First-principles data

pyrite-type GeN2, at 5 GPa by DFT-PBEsol -> minimum optical phonon frequency ω_min at the Γ point (imaginary modes negative) 221.2 cm^-1, average electronic part of the relative permittivity 7.220, zero-frequency electronic refractive index (directional average) 2.687, ne − no 0.000